DFT results

P<sub>4</sub>ON<sub>6</sub> in Pnnm by r2SCAN -> calculated least direct gap slope with log volume -6.33 eV, hydrostatic bulk modulus 159 GPa
BaCu<sub>4</sub>TiO(PO<sub>4</sub>)<sub>4</sub> in P42<sub>1</sub>2 by r2SCAN -> calculated least direct gap slope with log volume -1.27 eV, log moment slope with log volume -0.02, hydrostatic bulk modulus 79.0 GPa